{"compound": "CrPd3Au", "space_group": "C2/c", "system": "(001) surface, 9.0 Å film", "method": "HSE", "remark": "not the ground state", "density of states within about 0.2 eV of the Fermi energy [states/eV per atom]": 0.257, "DOS spin polarization near EF [%]": 21.90, "largest atomic spin magnetic moment [μB]": 3.853}